According to B2GP-PLYP-D3(BJ)//ωB97X-D3(BJ), the gas-phase dissociation Ga(NMe2) → Ga + NMe2 (remark: not checked against measurements) has a bond dissociation energy at 0 K of 3.20 eV.

According to B2GP-PLYP-D3(BJ)//ωB97X-D3(BJ), the gas-phase dissociation SeCl(NEtMe) → SeCl + NEtMe (remark: not checked against measurements) has a bond dissociation energy at 0 K of 2.35 eV.

At the ωB97M-V//ωB97X-D3(BJ) level, cleavage of the MnO(OH)–OH bond in gas-phase MnO(OH)2 (remark: not checked against measurements; spin-contaminated) shows a bond dissociation energy at 0 K of 3.12 eV.

At the r²SCAN-D4//ωB97X-D3(BJ) level, the gas-phase dissociation TeMe(NCO) → TeMe + NCO (remark: not checked against measurements) shows a bond dissociation energy at 0 K of 2.46 eV.